Calculated properties

Within DFT-r2SCAN, the SnS monolayer (SnS structure type) (subjected to -1% biaxial strain, after structural optimization of a polar input geometry) (remark: not checked against measurements) is found to have a lattice constant along the armchair axis of 4.440 Å, a lattice constant along the zigzag axis of 3.907 Å, a thickness between its outer atomic planes of 2.97 Å, a polar displacement of the metals along the armchair axis of 0.481 Å, an in-plane 2D polarization of 380 pC/m and an effective charge of a metal atom over its polar displacement of 4.3 e. a single GeS sheet adopting the SnS crystal structure (subjected to +1% biaxial strain, after structural optimization of a polar input geometry) was studied in DFT-r2SCAN (remark: not checked against measurements), where its lattice constant along the armchair axis equals 4.737 Å, its lattice constant along the zigzag axis equals 3.571 Å, its thickness between its outer atomic planes equals 2.59 Å, its polar displacement of the metals along the armchair axis equals 0.768 Å, its in-plane 2D polarization equals 550 pC/m and its effective charge of a metal atom over its polar displacement equals 3.8 e. an SnS-type monolayer of SnSe (at +4% biaxial strain, relaxed from a polar start) was studied in DFT-r2SCAN (remark: not checked against measurements), where its lattice constant along the armchair axis equals 4.793 Å, its lattice constant along the zigzag axis equals 4.324 Å, its thickness between its outer atomic planes equals 2.86 Å, its polar displacement of the metals along the armchair axis equals 0.586 Å, its in-plane 2D polarization equals 362 pC/m and its effective charge of a metal atom over its polar displacement equals 4.0 e. Within DFT (LDA), a single SnTe sheet adopting the SnS crystal structure (subjected to +1% biaxial strain, after structural optimization of a polar input geometry) (remark: not checked against measurements) is found to have a lattice constant along the armchair axis of 4.480 Å, a lattice constant along the zigzag axis of 4.480 Å, a thickness between its outer atomic planes of 3.09 Å, a polar displacement of the metals along the armchair axis of 0.065 Å, an in-plane 2D polarization of 75 pC/m and an effective charge of a metal atom over its polar displacement of 7.2 e. Within DFT (LDA), an SnS-type monolayer of GeSe (at -2% strain along the zigzag axis with the other axis held, relaxed from a polar start) (remark: not checked against measurements) is found to have a lattice constant along the armchair axis of 4.026 Å, a lattice constant along the zigzag axis of 3.834 Å, a thickness between its outer atomic planes of 2.64 Å, a polar displacement of the metals along the armchair axis of 0.221 Å, an in-plane 2D polarization of 294 pC/m and an effective charge of a metal atom over its polar displacement of 6.4 e.